Calculated properties

Task: estimate the EAM (force field) result for ordered Ta<sub>2</sub>W<sub>0.5</sub>Mo<sub>2.5</sub> (space group P4/mmm, #123).
Answer: lowest zone-center optical phonon frequency (negative if imaginary) 54.58 cm⁻¹

Task: estimate the optPBE-vdW result for Fe substituting for Rh (site 1 of 4) in Rh8Pt3 (space group C2/m) (1 in 24).
Answer: density of states within about 0.4 eV of the Fermi energy 1.480 states/eV per atom, spin polarization P close to the Fermi level 1.93 %, cell spin magnetic moment 3.657 μ_B and largest local magnetic moment (spin contribution) 2.993 μ_B